* rutile cell of 8 TiO2 formula units in which tin replaces 4 of the titanium atoms, disorder modeled by one quasirandom supercell at zero stress: r²SCAN+rVV10 (remark: not checked against measurements) relative energy vs. 0.5 rutile TiO2 + 0.5 rutile SnO2 82.2 meV per formula unit
* periodic stack of TiO2 and SnO2 (100) layers sharing one rutile lattice, alternating layers 1 and 1 cation planes thick, mechanically free: r²SCAN+rVV10 (remark: not checked against measurements) relative energy vs. 0.5 rutile TiO2 + 0.5 rutile SnO2 53.4 meV per formula unit